DFT results

1. monoclinic Ga6N5Sb (Pm, monoclinic), neutral Cu in an interstitial position, 24-atom host supercell: DFT-LDA electronic density of states near the Fermi level (within about 0.4 eV) 0.101 states/eV per atom
2. 1T'-TaTe2 (C2/m, monoclinic): r²SCAN-L electronic density of states near the Fermi level (within about 0.4 eV) 0.408 states/eV per atom
3. fluorite-type PtSn2 (Fm-3m), Fe substituting for Sn, 1 in 16: DFT-LDA electronic density of states near the Fermi level (within about 0.4 eV) 0.444 states/eV per atom, spin polarisation in the vicinity of the Fermi level -19.64 %, net spin magnetisation per cell 3.497 Bohr magnetons, largest local magnetic moment (spin contribution) 3.108 Bohr magnetons
4. PtNi5Al6 (Pmmm), neutral Al vacancy (next to 6 Al and 8 Ni), 24-atom cell: SOGGA11 electronic density of states near the Fermi level (within about 0.4 eV) 0.518 states/eV per atom
5. orthorhombic HgO6PdRh2 (Cmmm, orthorhombic), F-on-O substitution (2-fold site), substitution level 1/18: r2SCAN meta-GGA electronic density of states near the Fermi level (within about 0.4 eV) 0.583 states/eV per atom
6. C15 TiCo2 (Fd-3m): DFT-LDA electronic density of states near the Fermi level (within about 0.4 eV) 1.345 states/eV per atom
7. orthorhombic N6NbTiW4 (Pmm2, orthorhombic), neutral W-site vacancy (site 1 of 2), 48-atom host supercell: HSEsol electronic density of states near the Fermi level (within about 0.4 eV) 0.240 states/eV per atom
8. SrCa2Ga2 (I4/mmm), La substituting for Sr, 1 in 5: r2SCAN meta-GGA electronic density of states near the Fermi level (within about 0.4 eV) 0.811 states/eV per atom
9. trigonal ordered Hf0.5Ti0.5As0.5P0.5 (P-3m1, trigonal), Ge-on-As substitution, substitution level 1/8: r2SCAN meta-GGA electronic density of states near the Fermi level (within about 0.4 eV) 0.352 states/eV per atom
10. orthorhombic MoNbZr (Imma, orthorhombic), W-on-Mo substitution, dopant: W, 25%: AM05 electronic density of states near the Fermi level (within about 0.4 eV) 1.049 states/eV per atom
11. triclinic Cl2I2MoO (P1, triclinic): DFT-LDA electronic density of states near the Fermi level (within about 0.4 eV) 0.376 states/eV per atom
12. MgSc3Ru2 (P4/mmm), Ni substituting for Ru, 1 in 8: AM05 electronic density of states near the Fermi level (within about 0.4 eV) 0.567 states/eV per atom
13. orthorhombic CaO4Ti2 (Cmcm, orthorhombic), Cl-on-O substitution (next to 2 Ca and 3 Ti), substitution level 1/24: r2SCAN meta-GGA electronic density of states near the Fermi level (within about 0.4 eV) 0.428 states/eV per atom
14. tetragonal AlFeGe (P4/nmm, tetragonal), Ga-on-Al substitution, substitution level 1/8: r2SCAN meta-GGA electronic density of states near the Fermi level (within about 0.4 eV) 0.585 states/eV per atom
15. L12 Pt3Sn, Al-on-Pt substitution, substitution level 1/24: HSE06 hybrid DFT electronic density of states near the Fermi level (within about 0.4 eV) 0.248 states/eV per atom
16. La5Zn3 (P4/mmm), Al substituting for Zn (site 1 of 2), 1 in 12: DFT (PBEsol) electronic density of states near the Fermi level (within about 0.4 eV) 1.025 states/eV per atom